Crystal, Case, Functional, Remark, Result
"OH-terminated α-cristobalite SiO₂(101), 4.9 single SiOH/nm²", "reaction OH* + aniline → NHPh* + H2O (surface group's replacement), 1.63 nm² slab cell", transition-state theory on RPBE//r²SCAN+rVV10, not checked against measurements, "log10 of the rate of crossing the barrier in s⁻¹ (from the gas at 1 Torr, per free site, 100 °C) -25.9; log10 of the rate of crossing the barrier in s⁻¹ (from the gas at 1 Torr, per free site, 200 °C) -20.5; log10 of the rate of crossing the barrier in s⁻¹ (from the gas at 1 Torr, per free site, 300 °C) -17.0; log10 of the rate of crossing the barrier in s⁻¹ (from the gas at 1 Torr, per free site, 400 °C) -14.5"
θ-Al₂O₃, "vacancy-assisted diffusion of substitutional magnesium on aluminum sites, path: the lowest for long-range travel along one line, charge -4", HSE, the pair may not be bound; not checked against measurements, migration barrier 2.72 eV
amorphous In-Ga-Zn-O (In:Ga:Zn = 10:1:1), "Zn atom (bonded to 4 O; 4.00 Å from the defect) at interstitial H (charge +1; as a hydroxyl; nearest metals In at 2.5 Å, In at 2.6 Å, In at 2.7 Å, In at 2.9 Å and In at 3.1 Å)", r²SCAN, "not checked against measurements; a learned potential made the glass; includes a lasting rearrangement of the glass; without the cell's charged background, about 0.2 eV higher per unit of positive charge; with the core hole its sign may differ", initial-state Zn 1s binding-energy shift (relative to its element's mean in the defect-free film) 0.29 eV; initial-state Zn 1s binding-energy shift (relative to the same atom without the defect) 0.12 eV
"ZrF₄ (β polymorph), (1̄11) surface", "reaction Zr(acac)3* + F* + Sn(acac)2(g) → Zr(acac)4* + SnF(acac)(g) at a top Zr atom (originally bonded to 6 F), lateral cell area of 1.80 nm²", RPBE//r²SCAN+rVV10, not checked against measurements; a state may be metastable, reaction energy of the ligand's uptake 1.70 eV